First-principles data

scalar-relativistic CCSD(T) run on B–B pair (neutral atoms, isolated), zero of energy at infinitely separated atoms, lowest electronic state obtained (remark: not checked against measurements) finished: interaction energy (1.2 Å apart) = 0.296 eV, interaction energy (1.3 Å apart) = -1.415 eV
DFT-PBEsol run on wurtzite Al₀.₆₇Sc₀.₃₃N co-doped with Ti on 8.33% of cation sites and C on 8.33% of anion sites, zero stress, single Al₂₈Sc₁₆Ti₄C₄N₄₄ SQS, monodomain state (remark: not checked against measurements) finished: elastic constant C11 = 288 GPa, elastic constant C12 = 157 GPa, elastic constant C13 = 135 GPa, elastic constant C33 = 158 GPa, elastic constant C44 = 104 GPa
HSE06//r²SCAN+rVV10 run on rearranged surface-fluorinated m-ZrO₂(-111) slab bearing F, with a further 2 F substituted for each of 0.8 O atoms per nm², 1.33 nm² surface cell (remark: a rebuilt layer, which a real surface needn't reach) finished: shift of the vacuum level from the unmodified surface (against the potential deep in the slab) = 0.09 eV
r²SCAN with HSE06 band edges run on ZB GaAs, P_{Ga} defect finished: highest stable charge = 2 e, lowest stable charge = 0.00 e
HSE06 on r²SCAN geometries run on a-Ga-Zn-O (cation ratio Ga:Zn = 1:5), Zn atom (bonded to 4 O; 3.30 Å from the defect) at interstitial H (charge -1; as a hydroxyl; nearest metals Zn at 2.4 Å, Zn at 2.4 Å, Zn at 2.6 Å, Zn at 2.6 Å and Zn at 3.3 Å) (remark: such values missed their lab check; a learned potential made the glass; it may ionize in a larger cell; metals trap two of the electrons, and in HSE06 such forms are almost never as stable as charge +1; includes a lasting rearrangement of the glass) finished: quadrupole coupling C_Q of ⁶⁷Zn = 24.8 MHz
r²SCAN+rVV10 run on pseudomorphic Ag on clean TaC(100), film thickness 1 ML finished: work function = 4.69 eV, shortest distance from the first layer to substrate C = 2.27 Å, Bader charge per atom of the first layer = -0.04 e, magnitude of the top layer's Hirshfeld spin moment per atom = 0.00 μB, top layer's d-band centre relative to the Fermi level = -4.15 eV
harmonic transition-state theory on rev-vdW-DF2 run on the reaction SiHOC(CH3)(CHC(CH3)(O))* → SiOC(CH3)(CHC(CH3)(O))* + H* on Rh(111) (remark: this method missed its lab check on barriers) finished: log10 of the forward rate constant in s⁻¹ (200 °C) = 11.4, log10 of the forward rate constant in s⁻¹ (300 °C) = 11.7, log10 of the forward rate constant in s⁻¹ (400 °C) = 12.0, log10 of the backward rate constant in s⁻¹ (300 °C, per site at unit coverages) = 10.3
HSE06 on r²SCAN geometries run on low-density a-InGaZnO₄ model with ρ = 4.75 g·cm⁻³, O atom (bonded to 1 Ga and 2 Zn; 3.96 Å from the defect) at interstitial H (charge -1; as H on metal; nearest metals Zn at 1.6 Å, Zn at 1.7 Å, Ga at 3.7 Å, In at 3.8 Å and Zn at 3.9 Å) (remark: such values missed their lab check; a learned potential made the glass; usually not the lowest form at this charge; includes a lasting rearrangement of the glass) finished: quadrupole coupling C_Q of ¹⁷O = 5.96 MHz
PBEsol ΔSCF on r²SCAN geometries run on diamond cubic Si in Fd-3m, interstitial O next to interstitial O, charge 0, atom: Si with 2 O at 1.62 Å and 2 Si at 2.30 Å, 1.6 Å from the defect (remark: such values missed their lab check; one k-point can split like atoms by about 0.3 eV; the frozen core may make Si's shifts 10 to 20% too large; r2SCAN's shift here is over 25% off that measured for like bonds) finished: core-level Si 2p binding-energy shift (relative to the perfect crystal) = 0.94 eV
r²SCAN+rVV10 run on free-standing monolayer 1H-MoS2 with one Mo vacancy, in a periodic sheet of 80 atoms finished: net spin moment = 0.00 μB, radius of the widest straight channel through the sheet (to the nuclei) = 1.91 Å, largest displacement of an atom as the defect relaxes = 0.08 Å
LAK on r²SCAN geometries run on amorphous In-Ga-Zn oxide (In:Ga:Zn = 5:1:6), Zn atom (bonded to 4 O; 3.48 Å from the defect) at an O vacancy holding one H (charge +1; as H on metal; the missing O was bonded to 1 In, 1 Ga and 2 Zn; nearest metals Ga at 1.8 Å, Zn at 2.0 Å, In at 2.1 Å, Zn at 2.7 Å and Zn at 3.0 Å) (remark: such values missed their lab check; a learned potential made the glass) finished: quadrupole coupling C_Q of ⁶⁷Zn = 21.5 MHz
rev-vdW-DF2 run on elementary step CH₃F* + * → CH₃* + F* on tetragonal WSi₂(112) with Si termination (remark: not checked against measurements) finished: reaction energy (each species adsorbed separately) = -3.10 eV